Computed values

In3P2Sb(100) slab in I-4m2, t_film = 8.6 Å
functional: HSE06
calculated VBM–CBM gap: 1.39 eV

ScBiSb2Te6, two-dimensional (2D) nanosheet
functional: HSE06
calculated VBM–CBM gap: 1.22 eV